Computed values

Ca$_{2}$Sr$_{7}$ [No. 189] by r2SCAN -> Sr-4d N(E$_{F}$) per eV per Sr atom 0.89, Ca-3d N(E$_{F}$) per eV per Ca atom 0.58
La2PtCuSi4 [Amm2] by r2SCAN -> average Bader volume of La 21.2 Å3, average Bader volume of Pt 24.1 Å3, average Bader volume of Cu 15.0 Å3, average Bader volume of Si 18.1 Å3
Pd$_{4}$La$_{3}$Ca$_{2}$ [No. 14] by r2SCAN -> average net Bader charge per Ca atom 1.35 e, average net Bader charge per La atom 1.27 e, average net Bader charge per Pd atom -1.63 e
AlNiZr [No. 189] by r2SCAN -> R(450 nm) 55 %, R(550 nm) 58 %, R(633 nm) 59 %, R(650 nm) 61 %
AlRb$_{3}$P$_{2}$ [No. 72] by r2SCAN+rVV10 -> number of 4p electrons per rubidium atom in filled states 6.0, occupied Rb 4p band center relative to the valence band maximum -12.29 eV, number of 3p electrons per aluminum atom in filled states 1.9, number of 3p electrons per phosphorus atom in filled states 4.5, occupied P 3p band center relative to the valence band maximum -1.47 eV
CuFeSc$_{2}$ [No. 123] by r2SCAN -> plasma frequency 5.26 eV, rms band velocity at the Fermi level 4.28 ×10⁵ m/s, ρ$_{0λ}$ product 8.83 ×10⁻¹⁶ Ω m², minimum plasma frequency 4.92 eV, Drude plasma energy (maximum over directions) 5.41 eV, resistivity–mean free path product along the best axis 7.95 ×10⁻¹⁶ Ω m²
SrRb$_{4}$Br$_{6}$ [No. 167] by r2SCAN+rVV10 -> formation energy per atom -2.1 eV per atom
C$_{24}$H$_{20}$Br$_{2}$N$_{2}$O$_{4}$ [No. 2] by r2SCAN+rVV10 -> hole eff. mass (8° from a) 5.9 m_0, m$_{h}$* at 28° from [111] 20 m_0, m$_{h}$* at 6° from [01$\bar{1}$] 29 m_0